Calculated properties

In3AlO6 (R3), -3.6% biaxial strain in the (0001) plane | MACE-MPA-0 (machine-learned potential) | energy relative to the unstrained cell: 35.71 meV/atom | mean in-plane stress, positive in tension: -13.84 GPa
intermetallic Nb$_{2}$TaRe (P2/m) | MACE-MPA-0 (machine-learned potential) | lowest optical phonon at the zone centre (negative if imaginary): 125.8 cm⁻¹